First-principles data

At the r2SCAN+U level, RbFeF₄ (No. 59) shows a maximum spin polarization of the current over all directions of 0.00 %, a maximum altermagnetic spin splitting of 0.00 eV, an average AM spin splitting of 0.000 eV and an altermagnetic (AM) stabilisation energy ΔE = min(E_non-AM) − min(E_AM) of -0.5 meV per magnetic atom. At the r2SCAN meta-GGA level, NiPd₂Ag (No. 123) shows a bulk modulus B of 152 GPa. At the r2SCAN+rVV10 level, MgSb₅ (No. 193) shows a net spin moment of 0.0 Bohr magnetons per atom. At the r2SCAN meta-GGA level, Hf₂Ni₅N (No. 47) shows a formation energy from the elements of -0.5 eV/atom. At the r2SCAN+rVV10 level, GeNbO₄ (No. 12) shows a mass per unit volume of 6.07 g/cm³, an energy above the convex hull of competing phases of 50 meV per atom and a cohesive energy per atom of 6.08 eV/atom. According to r2SCAN meta-GGA, MnNi₂Al₃ (No. 164) has a mass per unit volume of 5.55 g/cm³, an energy above the convex hull of competing phases of 59 meV per atom, a cohesive energy per atom of 4.38 eV/atom and a density of states at the Fermi level of 0.35 per eV per atom. At the r2SCAN meta-GGA level, MgAl₂TiO₆ (No. 164) shows a mass per unit volume of 3.32 g/cm³, an energy above the convex hull of competing phases of 175 meV per atom and a cohesive energy per atom of 6.16 eV/atom. At the r2SCAN+rVV10 level, SnNb₂O₅ (No. 7) shows a mass per unit volume of 5.77 g/cm³, an energy above the convex hull of competing phases of 54 meV per atom, a cohesive energy per atom of 6.42 eV/atom and a density of states at the Fermi level of 0.09 per eV per atom. According to r2SCAN meta-GGA, Ni2NbSi (Cmcm) has a volume of 13 A^3/atom. According to r2SCAN+U, BaNi₂HfO₆ (No. 71) has a volume of 13 A^3/atom. At the r2SCAN meta-GGA level, MnInSi (No. 4) shows a volume of 17 A^3/atom. According to r2SCAN meta-GGA, ThFe₂GeC (No. 194) has a modulus of rigidity of 49 GPa and a Young modulus of 128 GPa. According to HSE06 hybrid DFT, N₂S₃Cl (No. 12) has a theoretical E_gap of 1.6 eV. At the r2SCAN meta-GGA level, V₁₄Mn₁₁C₁₀ (No. 87) shows a modulus of rigidity of 117 GPa and a Young modulus of 283 GPa. At the r2SCAN meta-GGA level, Ti3FeCo4B2 (P4/mbm) (remark: the magnetic order is undecided) shows a largest site-resolved magnetic moment of 1.06 μB, a μ_0M of 0.15 T and an absolute value of the spin polarization at E_F of 78 %. At the r2SCAN meta-GGA level, TaFe₂Rh (No. 123) shows a volume of 14 A^3/atom.